DFT results

Formula & Case & Functional & ΔE$_{mix}$ vs. isostructural 2D CuTe$_2$Cl and 2D CuTe$_2$Br [meV per atom] \\
\hline
ordered CuTe$_2$Br$_{0.5}$Cl$_{0.5}$ & nanosheet & PBE+D3 & 0.363 \\